Simulation summary

| formula | symmetry | case | functional | result |
|---|---|---|---|---|
| Na2CrGe3O9 | P1, no. 1 | - | PBE+U | average volume per atom 13.1 A^3/atom |
| Mo4S7Se | Pm, no. 6 | -3% biaxial strain in the (001) plane | PBE+D3(BJ) | E_strained − E_unstrained 28.76 meV atom⁻¹; mean biaxial stress (tension positive) -9.060 GPa |
| CdZnTe2 | R3m, no. 160 | +3.38% shear strain between [1-100] and [11-20] | GLLB-SC | hole conductivity effective mass (directional harmonic mean) 0.225 m_e |
| HfNi5 | F-43m, no. 216 | - | PBEsol | density of electronic states g(E) within roughly 0.2 eV on either side of the Fermi level 1.098 states/eV per atom |